fluorinated m-HfO2(001) with 7.6 bridging F/nm², surface O atom (bonded to 2 Hf, and to Si of the adsorbate; 0.1 Å below the adsorbate-free surface's top heavy atom) beside reacted Si(OEt)4 (split into C6H15O3Si (on Hf and O) and C2H5O (on Hf)), adsorbate coverage of 0.95 per nm² / HSE06 ΔSCF on r2SCAN+rVV10 geometries (remark: its lab check passed, but had no case like this; one of several forms of this termination; the surface is metastable, as it has a lower form; other products may be lower) / EB(O 1s) (adsorbate-free surface E_vac = 0, calibrated to one experimental line) 537.52 eV / O 1s relative binding energy (substrate line set to zero) 1.04 eV
OH-terminated α-cristobalite SiO2(101) bearing 4.9 single Si–OH groups per square nanometer, surface O atom (bonded to H and Si, and to Ru of the adsorbate; level with the adsorbate-free surface's top heavy atom) beside the adsorbed product of the step O-Ru(C5H5)* + HCOOH → O-Ru(O2CH)* + CpH (earlier: RuCp2 binds at O-H and loses Cp as CpH), adsorbate coverage of 0.61 per nm² / PBEsol ΔSCF on r2SCAN+rVV10 geometries (remark: its lab check passed, but had no case like this; the product may have lower forms) / EB(O 1s) (adsorbate-free surface E_vac = 0, calibrated to one experimental line) 539.89 eV / O 1s relative binding energy (substrate line set to zero) 1.95 eV
hydroxylated wurtzite ZnO(0001) (5.6 bridging OH/nm²), O atom (bonded to H and C, and to Zn of the surface; donating an H bond to O) of intact adsorbed HCOOH, adsorbate coverage of 0.92 per nm² / PBEsol ΔSCF on r2SCAN+rVV10 geometries (remark: the slab has an unscreened polarization field; the slab's own field lowers the top's lines by roughly 0.2 eV against the substrate's; at best metastable, as a reacted form is lower; a bond of the surface opens) / EB(O 1s) (adsorbate-free surface E_vac = 0, calibrated to one experimental line) 535.86 eV / O 1s relative binding energy (substrate line set to zero) 2.33 eV